Compound & System & Method & Remark & Result \\
\hline
monoclinic (P21/c) ZrO2 with Ce on 6.25% of the cation sites & clamped to the polar phase's (001) plane at +2% biaxial strain, in its own lowest orientation, one quasi-random Zr30Ce2O64 cell & DFT-LDA & not checked against measurements & calculated energy band gap (counting any defect levels) 2.25 eV \\
RP Sr$_2$TiO$_4$ & (001) film at +3% biaxial strain, space group Fmm2 & DD-PBE0 on r2SCAN+rVV10 geometries & not checked against measurements; functionals give different space groups & calculated energy band gap 3.92 eV \\